Formula  Case  Method  Remark  Number of the slab's bonds left broken
rearranged form of bare β-Si3N4(0001)  one impact of a neutral 15 eV Ar atom, incident along the normal, aimed at a point 0.1 Å from the middle of the widest gap between the top atoms, on a line that passes 0.24 Å from N 1.7 Å below the top and 1.54 Å from Si 1.9 Å below the top, slab at 0 K  r2SCAN molecular dynamics  not checked against measurements; one trajectory, not a mean  0.00